Computed values

Calculations on the Mg–Ta pair (neutral atoms, isolated) (lowest electronic state found, positive if the Ta end is positive) with scalar-relativistic r2SCAN yield a dipole moment (1.2 Å apart) of 1.69 D, a dipole moment (1.3 Å apart) of 1.75 D, a dipole moment (1.4 Å apart) of 0.52 D, a dipole moment (1.5 Å apart) of 0.49 D, a dipole moment (1.6 Å apart) of 0.41 D and a dipole moment (1.8 Å apart) of 0.68 D.
Calculations on the reaction B-O + H2O → B-OH + H-O of one molecule with one B-O bond in borosilicate glass with four B to 15 Si (modelled as Si30B8O72) (at one 1.37 Å bond picked for a low transition state, with the attacked B bonded to 3 O, and the leaving O to 1 B and 1 Si at an angle of 124° to the bond) with r2SCAN+rVV10 (remark: this method missed its lab check on reaction energies; the glass is a bond-switching model) yield a free energy of reaction (each gas at 1 bar, 25 °C) of -0.13 eV, a free energy of reaction (each gas at 1 bar, 400 °C) of 0.47 eV and a free energy of reaction (each gas at 1 bar, 900 °C) of 1.22 eV.
Calculations on gaseous MeCN (name: acetonitrile) with r2SCAN-D4//ωB97X-D3(BJ) yield an adiabatic ionization energy of 11.68 eV.
Calculations on SiMe4 adsorbed on bare TiN(100) (coverage 0.86 per nm², intact) with r2SCAN+rVV10 yield a net Bader charge on the adsorbate of -0.06 e and a work function change on adsorption of -0.23 eV.
With RPBE, we obtain for the bcc Mo(110)/melt-quenched W2N/bcc Mo(110) junction with a W2N thickness of about 10 Å (the lowest in energy of 3 small samples, listed from the bottom up, close-packed rows parallel) (remark: the same calculation in r2SCAN missed its lab check; a learned potential made the glass; the film has reacted with the leads) a rigid work of separation (at the weakest rigid cut) of 4.17 J/m², a relaxed work of separation (at the weakest rigid cut) of 3.11 J/m², a rigid work of separation (between the lower Mo and the W2N) of 4.26 J/m² and a rigid work of separation (between the W2N and the upper Mo) of 4.81 J/m².
With RPBE//r2SCAN+rVV10, we obtain for the etch step (*O)3SiF + HCl(g) → (*O)2SiClF + *OH (HCl breaking the Si-O back bond) on amorphous SiO2 surface with 1.4 free OH/nm² (at the Si that starts bonded to F at 1.58, O at 1.63, O at 1.63 and O at 1.65 Å, whose 1.65 Å bond breaks, 1.45 nm² cell) (remark: r2SCAN+rVV10 missed its lab check on barriers; one patch of a glass that a learned potential made; one site of one small amorphous model; other bonds change too; the surface is metastable, as it has a lower form) an activation barrier (from the adsorbed state) of 1.25 eV, a transition-state energy (relative to the separated reactants) of 1.41 eV, a reverse barrier of 2.29 eV and an overall barrier (largest rise from any state to a later one) of 1.41 eV.
Calculations on the reaction H2S → SH* + H* (dissociative adsorption) on (110) face of molybdenum with 0.5 monolayer of atomic oxygen in a (2×1) superstructure on threefold-coordinated hollow sites (1.12 nm² cell) with r2SCAN+rVV10 (remark: this method missed its lab check on barriers) yield an activation barrier (from the adsorbed state) of 0.21 eV, a transition-state energy (relative to the separated reactants) of -0.60 eV and a reverse barrier of 0.77 eV.
With CCSD(T)//ωB97X-D3(BJ), we obtain for the gas-phase dissociative electron attachment e⁻ + AlF3(SMe2) → AlF3⁻ + Me2S (remark: not checked against measurements) a thermochemical threshold energy at 0 K of 0.33 eV.
With ωB97M-V//ωB97X-D3(BJ), we obtain for the gas-phase dissociation Ta(NEt)Br3 → Ta(NEt)Br2 + Br (remark: not checked against measurements) a bond dissociation energy at 0 K of 4.12 eV.
With PBEsol, we obtain for polar Pca2₁ HfO2 containing Nd on 18.8% of cation sites together with compensating O-site vacancies on 4.69% of O sites (stress-free, one quasi-random Hf26Nd6O61 cell) (remark: not checked against measurements; the polar phase is strongly distorted) a mean optical permittivity of 4.99.
With r2SCAN, we obtain for an O vacancy near the interface of HfO2/SiO2 on Si(001) (0.1 Å into the amorphous HfO2 from interface 2, the first interface of SiO2 with HfO2, total charge +1, reaction: H in the O vacancy → the vacancy + H on a nearby anion) (remark: one path at one site in one model; the products have a lower arrangement; not checked against measurements) a reverse barrier of 0.51 eV and a reaction energy (final less initial state) of 1.43 eV.
Calculations on the reaction H* + H* → H2(g) (recombinative desorption) at two neighbouring top atoms (N-H and N-H) on H-passivated GaN(000-1) (H on three top atoms in four, 1.05 nm² cell) with r2SCAN+rVV10 (remark: an unconfirmed saddle) yield a H-H distance at the transition state (a bond that the reaction forms) of 0.87 Å, a N-H distance at the transition state (a bond that the reaction breaks, shorter of two) of 1.70 Å, a N-H distance at the transition state (a bond that the reaction breaks, longer of two) of 1.72 Å and a lower bound on the transition state's imaginary frequency of 1519 cm-1.
Calculations on the transition state of the gas-phase oxygen transfer WO2Cl2 + CO → WOCl2 + CO2 (singlet path) with ωB97X-D3(BJ) yield a magnitude of the imaginary frequency of 497 cm-1, a W-C distance (additional bond between the two reactants) of 2.08 Å, a W-C Mayer bond order (additional bond between the two reactants) of 0.78 and a total Hirshfeld charge on the first reactant's atoms of -0.02 e.
Calculations on the reaction CH3C(CH)O* → CH2C(CH)O* + H* on Si-terminated NiSi2(111) with rev-vdW-DF2 (remark: not checked against measurements) yield a reaction energy (each species adsorbed separately) of 0.55 eV.
Calculations on the reaction O-[C4H12NSi]* + Mo(NtBu)2(NMe2)2 → O-Mo(NtBu)2(NMe2)* + [C4H12NSi]NMe2 (Mo(NtBu)2(NMe2)2 = bis(tert-butylimido)bis(dimethylamido)molybdenum) at a full inhibitor layer of bis(dimethylamino)dimethylsilane (bound by SiMe2(NMe2)2 + H* → SiC4H12N* + C2H7N; 1.8 per nm²) on amorphous Al2O3 with 7.2 OH/nm² (1.11 nm² cell) with r2SCAN+rVV10 (remark: an unconfirmed saddle; one patch of a glass that a learned potential made; the slab has a lower form) yield a Bader charge of the reacting O atom at the transition state of -1.49 e, a Bader charge of the reacting Si atom at the transition state of 3.03 e, a Bader charge of the reacting Mo atom at the transition state of 2.34 e and a Bader charge of the reacting N atom at the transition state of -1.44 e.
Calculations on a surface Ru atom (bonded to O and 9 Ru, and to Cl of the adsorbate; 1.1 Å below the adsorbate-free surface's top heavy atom; one of 2 alike) beside the adsorbed product of the step MoO2Cl2 → MoO2Cl* + Cl* on Ru(0001) slab with an ordered (2×2) overlayer of O adatoms in threefold hcp positions (¼ monolayer) (coverage 0.99 per nm²) with r2SCAN+rVV10 (remark: the product may have lower forms) yield a bond length Ru-O of 2.02 Å, a shortest bond length Ru-Ru of 2.61 Å, a longest bond length Ru-Ru of 2.83 Å and a bond length Ru-Cl (to the adsorbate) of 2.48 Å.